Calculated properties

crystal, space group, system, method, remark, result
A15 Ta3Au, -, under uniaxial strain of +2.4% in the [110] direction, DFT-HSE06, -, density of states within about 0.2 eV of the Fermi level 0.891 states/eV per atom
Pt7Co, "Fm-3m, #225", -, mBEEF, -, density of states within about 0.2 eV of the Fermi level 1.410 states/eV per atom; spin polarisation near the Fermi level -31.03 %; largest spin moment on one atom 2.324 μB
Ga4AlBN6, "P3m1, #156", -, DFT-r2SCAN, -, volume 10.4 Å³/atom
double perovskite Sr2AlTaO6, Fm-3m, +1% biaxial strain in the (110) plane, DFT-HSE06, -, computed smallest direct gap 4.699 eV; median energy of the optical transitions 10.52 eV
LaGe, "Cmcm, #63", -, MS-PBEl, -, density of states within about 0.2 eV of the Fermi level 0.861 states/eV per atom; mean Fermi velocity 3.149 10⁵ m/s
ordered Hf2In0.5Ga0.5, "Cmmm, #65", under uniaxial strain of +1.2% in the [010] direction, rSCAN, -, density of states within about 0.2 eV of the Fermi level 0.360 states/eV per atom
SrAu3Ni2, "P6/mmm, #191", -, MS1, "doubtful: the cells may be in different spin or electronic states, so their differences needn't come from the stated change", density of states within about 0.2 eV of the Fermi level 0.467 states/eV per atom
AgSnGaF6, "P3, #143", -, DFT-HSE06, -, computed band gap 5.06 eV